First-principles data

crystal & symmetry & case & functional & remark & surface energy per unit area [J/m^2] \\
\hline
Sr$_{3}$CaMg$_{8}$(PO$_{4}$)$_{8}$ (02$\bar{2}$1) surface & P$\bar{3}$ & - & DFT (r2SCAN) & - & 0.51 \\
tetragonal Cu2HgSnTe4 & I-4, #82 & (213) slab & r²SCAN+rVV10 & - & 0.48 \\
TiV$_{2}$O$_{4}$ (100) surface & Fd$\bar{3}$m & - & r²SCAN+rVV10 & - & 1.91 \\
BaAg$_{2}$Te$_{2}$ (201) surface & Pnma & - & DFT (r2SCAN) & perhaps lowered by a distortion & 0.44 \\
CeNi$_{4}$Zn (21$\bar{3}$1) surface & P$\bar{6}$m2 & - & DFT (r2SCAN) & - & 1.73 \\
Ca$_{2}$Nb$_{3}$O$_{8}$ (110) surface & C2/m & - & DFT (r2SCAN) & - & 0.67 \\
CaLa$_{3}$AlS$_{7}$ (11$\bar{2}$1) surface & P6$_{3}$ & - & DFT (r2SCAN) & - & 0.72 \\
SrAuIn$_{2}$ (170) surface & Cmcm & - & DFT (r2SCAN) & - & 0.69 \\
Sc$_{5}$N$_{4}$ (10$\bar{1}$4) surface & R$\bar{3}$m & - & DFT (r2SCAN) & - & 1.83 \\
HfZr$_{3}$ (11$\bar{2}$0) surface & P6$_{3}$/mmc & - & DFT (r2SCAN) & - & 1.83 \\
SrPb3S4 & R-3m & (01-12) surface & r²SCAN+rVV10 & - & 0.52 \\
CoIr$_{4}$ (100) surface & I4/m & - & DFT (r2SCAN) & - & 3.07 \\
HoSbTe$_{3}$ (0001) surface & R$\bar{3}$m & - & r²SCAN+rVV10 & - & 0.14 \\
Y4PbS2 & Cmcm & (012) surface & DFT (r2SCAN) & - & 0.99 \\
MgSb$_{2}$ (001) surface & Immm & - & r²SCAN+rVV10 & - & 0.48 \\
Pd$_{6}$Au$_{5}$Bi (001) surface & Immm & - & RPBE & - & 0.83 \\
tetragonal CsZn4As3 & P4/mmm, #123 & (102) slab & DFT (r2SCAN) & - & 0.33 \\
monoclinic Na3GdBr6 & P2_1/c, #14 & (10-1) slab & r²SCAN+rVV10 & - & 0.28 \\
HgIn2Se3 & Pmma & (100) surface & r²SCAN+rVV10 & - & 0.31 \\
ZnIn$_{7}$Ga$_{24}$N$_{32}$ (110) surface & P$\bar{4}$3m & - & DFT (r2SCAN) & - & 1.76 \\
Y$_{7}$InCr$_{8}$Te$_{8}$O$_{48}$ (0001) surface & P$\bar{1}$ & - & r²SCAN+U & - & 1.49 \\
La$_{7}$Cu$_{16}$ZnO$_{32}$ (100) surface & P1 & - & DFT (r2SCAN) & - & 1.07 \\
Dy$_{2}$Au$_{3}$Ga$_{5}$ (132) surface & Cmc2$_{1}$ & - & DFT (r2SCAN) & - & 1.05 \\
Sr$_{8}$Mn$_{3}$N$_{8}$ (110) surface & C2/m & - & DFT (r2SCAN) & - & 0.76 \\
Pb$_{4}$Sn$_{11}$MoTe$_{16}$ (133) surface & I4/mmm & - & r²SCAN+rVV10 & - & 0.40 \\
Al$_{2}$Sn(BO$_{3}$)$_{2}$F$_{2}$ (100) surface & I4$_{1}$/amd & - & DFT (r2SCAN) & - & 0.96 \\
KCuZnTe2 & I-4m2 & (102) surface & DFT (r2SCAN) & - & 0.23 \\
Sn$_{7}$Ge$_{16}$WO$_{48}$ (001) surface & C2 & - & DFT (r2SCAN) & - & 0.85 \\
Nb$_{5}$Si$_{2}$As (001) surface & I4/mcm & - & r²SCAN+rVV10 & - & 2.42 \\
CsSbI$_{4}$ (13$\bar{1}$) surface & C2/c & - & r²SCAN+rVV10 & - & 0.16 \\
GeSb3Se6 & R3 & (01-12) surface & DFT (r2SCAN) & - & 0.14 \\
SiC$_{6}$As$_{2}$H$_{18}$Cl$_{4}$ (012) surface & P2$_{1}$/c & - & r²SCAN+rVV10 & - & 0.13 \\